PBE gives LiSrAl2InP4 [P-42m] (remark: doubtful: it includes the strain energy of another functional's geometry) an energy of mixing ΔE_mix (reference states: LiSrIn3P4 and LiSrAl3P4, both in space group P-43m) of -12.31 meV atom⁻¹.